Computed values

Ba3In3Ge2SbO14 (P321, trigonal) by r2SCAN-L => electron band mass 0.37 m_e